Simulation summary

According to LDA, the (11-20) surface of CaMg2AsSb [P3m1] (11.2 Å film) has a calculated min. direct gap of 0.922 eV.